When a Li-on-Mg substitution next to a Li-on-Mg substitution (LiMg–LiMg) in rocksalt MgO (charge -1, spin 1/2, about C2v symmetry, nucleus: O with 4 Mg at 2.09 to 2.13 Å and 2 Li at 2.33 to 2.34 Å, with the most spin) is calculated with HSE (remark: HSE06, which gave the structure, may spread the hole too far), the principal ¹⁷O hyperfine value (smallest in size) is 70.8 MHz, the principal ¹⁷O hyperfine value (middle in size) is 70.9 MHz, the principal ¹⁷O hyperfine value (largest in size) is -257 MHz and the core-polarization part of the isotropic ¹⁷O hyperfine coupling is 91.9 MHz.

When Hf on Ga's site next to a vacancy of Ga in β-Ga2O3 (C2/m) (charge -1, spin 1/2, on the Ga site with 4 O at a mean 1.84 Å and the Ga site with 4 O at a mean 1.84 Å, about Cs symmetry, nucleus: O with 2 Ga at 1.98 to 1.99 Å, with the most spin) is calculated with HSE (remark: this charge is never the stable one), the principal ¹⁷O hyperfine value (smallest in size) is 88.2 MHz, the principal ¹⁷O hyperfine value (middle in size) is 90.8 MHz, the principal ¹⁷O hyperfine value (largest in size) is -316 MHz and the core-polarization part of the isotropic ¹⁷O hyperfine coupling is 116 MHz.

We ran HSE on interstitial H next to a W-on-Hf substitution (H_i–W_Hf) in monoclinic HfO2 (P21/c) (charge 0, spin 1/2, about C1 symmetry, nucleus: O with 2 Hf at 2.04 to 2.14 Å, 1 W at 2.06 Å and 1 H at 2.07 Å, 2.06 Å from the atom with the most spin) and found that its principal ¹⁷O hyperfine value (smallest in size) is 6.61 MHz, its principal ¹⁷O hyperfine value (middle in size) is -8.69 MHz, its principal ¹⁷O hyperfine value (largest in size) is 9.61 MHz and its core-polarization part of the isotropic ¹⁷O hyperfine coupling is 2.31 MHz.

When a Si-on-Zr substitution next to a Nb-on-Zr substitution (SiZr–NbZr) in monoclinic ZrO2 (P21/c) (charge 0, spin 1/2, about C1 symmetry, nucleus: O with 1 Si at 1.68 Å, 2 Zr at 2.36 to 2.82 Å and 1 Nb at 2.51 Å, 2.51 Å from the atom with the most spin) is calculated with HSE, the principal ¹⁷O hyperfine value (smallest in size) is -0.73 MHz, the principal ¹⁷O hyperfine value (middle in size) is -1.90 MHz, the principal ¹⁷O hyperfine value (largest in size) is -5.77 MHz and the core-polarization part of the isotropic ¹⁷O hyperfine coupling is 0.20 MHz.